compound	symmetry	case	method	calculated HOMO-LUMO gap [eV]	total magnetization of the cell [Bohr magnetons]	maximum atom-resolved spin moment [Bohr magnetons]
Li1 Na1 O2 Zn1	C2/m, #12	cobalt dopant on a lithium site (CoLi), 1/6 substitution	HSE06 hybrid DFT	0.745	2	2.230